Simulation summary

IrSi in P21/c was studied in r²SCAN+SOC, where its density of states within about 0.2 eV of the Fermi level equals 0.091 states/eV per atom.
IrCo5(10-10) in P-62m, No. 189 (11.3-Å-thick slab) was studied in r²SCAN, where its density of states within about 0.2 eV of the Fermi level equals 0.796 states/eV per atom, its spin polarisation near the Fermi level equals -63.73 % and its largest spin moment on one atom equals 2.158 μB.
Within v2-sregTM, BaRh2Sb(11-20) in R-3m, No. 166 (9.0-Å-thick slab) is found to have a density of states within about 0.2 eV of the Fermi level of 0.488 states/eV per atom.
Within BEEF-vdW, Ti3Bi(101) in I4/mcm, No. 140 (11.8-Å-thick slab) is found to have a density of states within about 0.2 eV of the Fermi level of 1.165 states/eV per atom.
Within r²SCAN, CaCu2Ge in P63/mmc, No. 194 is found to have a density of states within about 0.2 eV of the Fermi level of 0.350 states/eV per atom.
Within GGA-PBEsol, Ti2V2GaS8(110) in Imm2, No. 44 (9.7-Å-thick slab) is found to have a density of states within about 0.2 eV of the Fermi level of 0.394 states/eV per atom, a spin polarisation near the Fermi level of -35.42 % and a largest spin moment on one atom of 1.190 μB.
Within HSE06, Co5Pt2(100) in C2/m, No. 12 (8.0-Å-thick slab) is found to have a density of states within about 0.2 eV of the Fermi level of 0.238 states/eV per atom and a largest spin moment on one atom of 2.322 μB.
The (100) surface of Ni8Cu3 in C2/m (11.3 Å film) was studied in GGA-PBEsol, where its density of states within about 0.2 eV of the Fermi level equals 1.522 states/eV per atom, its spin polarisation near the Fermi level equals -71.00 % and its largest spin moment on one atom equals 0.738 μB.
ScZrRuAg(110) in P4mm, No. 99 (9.0-Å-thick slab) was studied in HSE06, where its density of states within about 0.2 eV of the Fermi level equals 0.513 states/eV per atom.
Within optB86b-vdW, ZrRhPdAl in I-4m2 is found to have a density of states within about 0.2 eV of the Fermi level of 0.456 states/eV per atom and a mean Fermi velocity of 2.432 10⁵ m/s.
Li2BaCd2Ge2 in R-3m, No. 166 was studied in LDA, where its density of states within about 0.2 eV of the Fermi level equals 0.256 states/eV per atom.
TaMo2C(11-20) in P63/mmc, No. 194 (7.5-Å-thick slab) was studied in r²SCAN+SOC, where its density of states within about 0.2 eV of the Fermi level equals 0.770 states/eV per atom.